- Li3Al2 [R-3m], Zn substituting for Al, 25% Zn: rSCAN N(E) within ~0.4 eV of E_F 0.229 states/eV per atom
- orthorhombic platinum silicide [Pnma]: r2SCAN+SOC N(E) within ~0.4 eV of E_F 0.238 states/eV per atom
- Ag5CuSn2 [Pm], Au substituting for Ag (site 2 of 5), under +0.8% of biaxial strain in the (001) plane (on the ordered crystal's own axes), 20% Au: DFT-PBEsol N(E) within ~0.4 eV of E_F 0.275 states/eV per atom
- cubic ThNi2 intermetallic [Fd-3m], gold-on-nickel substitution (Au_{Ni}), sublattice concentration 1/16: DFT (r2SCAN) N(E) within ~0.4 eV of E_F 1.024 states/eV per atom
- orthorhombic platinum palladium silicide (Pt2Pd4Si3) [Amm2]: DFT-PBEsol N(E) within ~0.4 eV of E_F 0.196 states/eV per atom
- TiRhCu2Al8 [P422]: DFT-PBEsol N(E) within ~0.4 eV of E_F 0.484 states/eV per atom
- TaMo4 [I4/m], Zr substituting for Ta, 1 in 5: DFT (LDA) N(E) within ~0.4 eV of E_F 0.531 states/eV per atom
- orthorhombic niobium molybdenum boride (NbMoB4) [Pmmm], neutral niobium on the molybdenum site (Nb_{Mo}), 24-atom host supercell: DFT-PBEsol N(E) within ~0.4 eV of E_F 0.390 states/eV per atom
- hexagonal zirconium aluminum nitride (Zr2AlN) [P63/mmc], neutral hydrogen interstitial (H_{i}), 32-atom host supercell: optB88-vdW N(E) within ~0.4 eV of E_F 0.373 states/eV per atom
- trigonal ordered GaAs0.5Sb0.5 [P3m1], neutral copper interstitial (Cu_{i}), 36-atom host supercell: optB88-vdW N(E) within ~0.4 eV of E_F 0.164 states/eV per atom
- ZrTi3Mo4Si8 [C2], Fe substituting for Mo (next to 6 Si and 6 Ti), 1 in 8: DFT-PBEsol N(E) within ~0.4 eV of E_F 0.676 states/eV per atom
- tetragonal zirconium mononitride [I4/mmm], +3% biaxial strain in the (001) plane: DFT-PBEsol N(E) within ~0.4 eV of E_F 0.333 states/eV per atom
- monoclinic Si3CGe2 [Cm], boron-on-carbon substitution (B_{C}) (site 2 of 2), 16.7% B doping: DFT-PBEsol N(E) within ~0.4 eV of E_F 0.126 states/eV per atom
- cubic chromium vanadium oxide (Cr2VO4) [Fd-3m]: DFT (r2SCAN) N(E) within ~0.4 eV of E_F 0.363 states/eV per atom, spin polarisation of the electronic states near the Fermi level 84.88 %, maximum local spin moment 3.173 Bohr magnetons
- tetragonal zirconium copper silicide (ZrCuSi2) [P4/nmm], hafnium-on-zirconium substitution (Hf_{Zr}), 25% Hf doping: BLYP N(E) within ~0.4 eV of E_F 0.401 states/eV per atom
- SnPt3S2Se6 [P3m1], Sb substituting for Se (site 6 of 6), 1 in 24: GFN1-xTB (tight binding) N(E) within ~0.4 eV of E_F 0.274 states/eV per atom
- Fe2AlB2 [Cmmm], C substituting for B, 10% C: DFT-PBEsol N(E) within ~0.4 eV of E_F 0.486 states/eV per atom, spin polarisation of the electronic states near the Fermi level -12.58 %, total magnetization of the cell 11.98 Bohr magnetons, maximum local spin moment 1.262 Bohr magnetons
- hexagonal scandium chromium carbide (ScCrC2) [P63/mmc]: DFT-PBEsol N(E) within ~0.4 eV of E_F 0.468 states/eV per atom
- Hf3ZnN [Cmcm]: DFT (r2SCAN) N(E) within ~0.4 eV of E_F 0.538 states/eV per atom
- Pt4SSe7 [Pm], In substituting for Pt (site 3 of 3), 1 in 8: rev-vdW-DF2 N(E) within ~0.4 eV of E_F 0.243 states/eV per atom
- alpha-Ta2C [P-3m1]: LDA (VWN) N(E) within ~0.4 eV of E_F 0.286 states/eV per atom
- Co2CrSi Heusler alloy: DFT (LDA) N(E) within ~0.4 eV of E_F 0.829 states/eV per atom, spin polarisation of the electronic states near the Fermi level 47.45 %, maximum local spin moment 1.867 Bohr magnetons
- orthorhombic Ti2HfCN2 [Imm2], niobium-on-titanium substitution (Nb_{Ti}) (site 2 of 2), sublattice concentration 1/10: DFT-PBEsol N(E) within ~0.4 eV of E_F 0.341 states/eV per atom
- orthorhombic zirconium niobium tungsten nitride (ZrNbW2N4) [Pmm2]: DFT (r2SCAN) N(E) within ~0.4 eV of E_F 0.241 states/eV per atom
- α-SnO [P4/nmm], Sb substituting for Sn, under +0.5% of biaxial strain in the (001) plane, 25% Sb: PBE+D3(BJ) N(E) within ~0.4 eV of E_F 0.215 states/eV per atom
- C40 TaSi2 [P6422]: rSCAN N(E) within ~0.4 eV of E_F 0.282 states/eV per atom
- orthorhombic AgAl3 intermetallic [Cmmm], copper-on-silver substitution (Cu_{Ag}), sublattice concentration 1/8: DFT (LDA) N(E) within ~0.4 eV of E_F 0.355 states/eV per atom
- CSi2 [P3m1]: GFN1-xTB (tight binding) N(E) within ~0.4 eV of E_F 0.112 states/eV per atom
- triclinic Rh2SbSe8 [P-1]: DFT-PBEsol N(E) within ~0.4 eV of E_F 0.400 states/eV per atom
- Ge2SbGaTe5 [P3m1]: DFT (r2SCAN) N(E) within ~0.4 eV of E_F 0.330 states/eV per atom
- hexagonal molybdenum mononitride [P63/mmc], carbon-on-nitrogen substitution (C_{N}), sublattice concentration 1/16: DFT-PBEsol N(E) within ~0.4 eV of E_F 0.386 states/eV per atom
- β-silver(I) telluride [P21/c]: vdW-DF-cx (remark: doubtful) N(E) within ~0.4 eV of E_F 0.069 states/eV per atom